DFT-PBEsol run on (11-20)-oriented HfWC surface [P3m1], 4.6 Å film finished: DOS within ~0.2 eV of EF = 0.589 states/eV per atom
DFT-PBE run on (11-20)-oriented TiTa2NbC4 surface [R3m], 6.3 Å film finished: DOS within ~0.2 eV of EF = 0.454 states/eV per atom
DFT-PBE run on (11-20)-oriented HfTaO4 surface [R-3m], 5.3 Å film finished: DOS within ~0.2 eV of EF = 0.227 states/eV per atom
PW91 run on AlSb, (100) slab, about 14 Å thick, with P for the outermost Sb (remark: doubtful) finished: DOS within ~0.2 eV of EF = 0.548 states/eV per atom
DFT-r2SCAN run on (0001)-oriented hcp Ir surface [P6_3/mmc], 15.6 Å film finished: DOS within ~0.2 eV of EF = 1.262 states/eV per atom
DFT-PBEsol run on (110)-oriented TiGeSi surface [F222], 8.5 Å film finished: DOS within ~0.2 eV of EF = 0.582 states/eV per atom
DFT-PBEsol run on L12 MnNi3 [Pm-3m], (111) surface, 8.2 Å film finished: DOS within ~0.2 eV of EF = 1.138 states/eV per atom, spin polarization P close to the Fermi level = -24.51 %, largest local magnetic moment (spin contribution) = 3.564 μB
PBE+D3(BJ) run on WReSe4 [Cm] finished: DOS within ~0.2 eV of EF = 0.386 states/eV per atom
DFT (LDA) run on (100)-oriented Ru3Pt surface [Imm2], 4.1 Å film (remark: doubtful) finished: DOS within ~0.2 eV of EF = 1.588 states/eV per atom
revPBE run on PtPdSi2 [Pmc21], (010) surface, 12.2 Å film finished: DOS within ~0.2 eV of EF = 0.443 states/eV per atom
r2SCAN+rVV10 run on (001)-oriented r-TiAl2 surface, 6.1 Å film (remark: doubtful) finished: DOS within ~0.2 eV of EF = 0.379 states/eV per atom
vdW-DF-cx run on TiPdSi2 [P21/m], (010) surface, 3.5 Å film finished: DOS within ~0.2 eV of EF = 0.748 states/eV per atom
DFT-PBEsol run on (11-20)-oriented Si2CGe surface [R3m], 10.0 Å film finished: DOS within ~0.2 eV of EF = 0.319 states/eV per atom
DFT-PBEsol run on (100)-oriented Fe3PtNi2 surface [C2/m], 11.5 Å film finished: DOS within ~0.2 eV of EF = 0.795 states/eV per atom, spin polarization P close to the Fermi level = -48.51 %, largest local magnetic moment (spin contribution) = 2.982 μB
DFT-r2SCAN run on (010)-oriented FeNiB2 surface [Pmc2_1], 7.9 Å film (remark: doubtful) finished: DOS within ~0.2 eV of EF = 0.744 states/eV per atom
DFT-PBE run on L12 Fe3Pt [Pm-3m], (111) surface, 6.4 Å film finished: DOS within ~0.2 eV of EF = 1.186 states/eV per atom, largest local magnetic moment (spin contribution) = 2.978 μB
WC run on (100)-oriented Zr5CN4 surface [C2/m], 14.0 Å film finished: DOS within ~0.2 eV of EF = 0.315 states/eV per atom
DFT-PBE run on (100)-oriented Ti3MoN2 surface [Imm2], 4.2 Å film finished: DOS within ~0.2 eV of EF = 0.879 states/eV per atom
DFT-PBEsol run on (11-20)-oriented CoAg surface [P-6m2], 6.7 Å film finished: DOS within ~0.2 eV of EF = 1.194 states/eV per atom, spin polarization P close to the Fermi level = -73.32 %, largest local magnetic moment (spin contribution) = 1.831 μB
DFT-PBE run on (110)-oriented B2 AlRu surface, 8.5 Å film finished: DOS within ~0.2 eV of EF = 0.874 states/eV per atom
DFT (LDA) run on LiPd2Sn [Fm-3m] finished: DOS within ~0.2 eV of EF = 0.408 states/eV per atom, Fermi velocity averaged over the Fermi surface = 8.482 10⁵ m/s
r2SCAN+rVV10 run on Ir2P [Fm-3m], (111) surface, 12.9 Å film finished: DOS within ~0.2 eV of EF = 0.357 states/eV per atom
DFT-PBEsol run on (100)-oriented AgCuIn4 surface [I422], 10.2 Å film finished: DOS within ~0.2 eV of EF = 0.458 states/eV per atom
DFT-r2SCAN run on (110)-oriented NiCuAl2 surface [P4/mmm], 6.2 Å film finished: DOS within ~0.2 eV of EF = 0.385 states/eV per atom